Calculated properties

1. BaGeNiSn2 in I4mm, at the lattice parameters of SrNiSn2Ge: WC electronic DOS in a window of about ±0.2 eV centered on the Fermi energy 0.323 states/eV per atom
2. V2PdC in R3m: PBEsol electronic DOS in a window of about ±0.2 eV centered on the Fermi energy 0.846 states/eV per atom, average v_F 2.552 10⁵ m/s, polycrystalline shear modulus in the Voigt-Reuss-Hill approximation 97.38 GPa, Hill Young's modulus E_H 255.8 GPa, elastic stiffness c11 373.5 GPa, elastic stiffness c12 151.8 GPa